Simulation summary

Q: What does ωB97M-V//ωB97X-D3(BJ) give for the gas-phase dissociative ionization e⁻ + GeCl4(py) → GeCl4⁺ + pyridine + 2 e⁻ (py: pyridine) (remark: not checked against measurements)?
A: The thermochemical threshold at 0 K is 11.49 eV.

Task: estimate the ωB97M-V//ωB97X-D3(BJ) result for the gas-phase dissociative electron attachment e⁻ + SiH2(NH2) → SiH2⁻ + NH2 (remark: not checked against measurements).
Answer: thermochemical threshold at 0 K 2.37 eV

Q: What does CCSD(T)//ωB97X-D3(BJ) give for the electron-induced heterolytic dissociation AlH₃(OH₂) → AlH₃⁻ + H₂O⁺ in the gas phase (remark: not checked against measurements)?
A: The thermochemical threshold at 0 K is 12.92 eV.

Task: estimate the PBE0-D3(BJ)//ωB97X-D3(BJ) result for the gas-phase ion-pair formation e⁻ + SiMe3(OAc) → SiMe2(OAc)⁺ + CH3⁻ + e⁻ (remark: not checked against measurements).
Answer: thermochemical threshold at 0 K 9.15 eV

Q: What does r2SCAN-D4//ωB97X-D3(BJ) give for the gas-phase dissociative ionization e⁻ + GaCl(NEtMe) → Ga(NEtMe) + Cl⁺ + 2 e⁻ (remark: not checked against measurements)?
A: The thermochemical threshold at 0 K is 15.70 eV.

Q: What does CCSD(T)//ωB97X-D3(BJ) give for the gas-phase dissociative electron attachment e⁻ + InH(NH2) → In(NH2) + H⁻ (remark: not checked against measurements)?
A: The thermochemical threshold at 0 K is 0.29 eV.

Task: estimate the ωB97M-V//ωB97X-D3(BJ) result for the gas-phase DEA reaction ZrHCl + e⁻ → ZrCl + H⁻ (remark: not checked against measurements; a ground state's spin is unsure).
Answer: thermochemical threshold at 0 K 2.37 eV

Q: What does CCSD(T)//ωB97X-D3(BJ) give for the O-loss channel forming BBr⁻ in DEA to gaseous BOBr (remark: not checked against measurements)?
A: The thermochemical threshold at 0 K is 8.02 eV.